First-principles data

[DFT (PBEsol)] MgCN2 [P63/mmc], -3.6% uniaxial strain along [1-100], other dimensions held: calculated band gap Eg = 3.32 eV
[GW (G0W0@r2SCAN)] HgZnSi2O6 [R3, rhombohedral]: calculated band gap Eg = 3.88 eV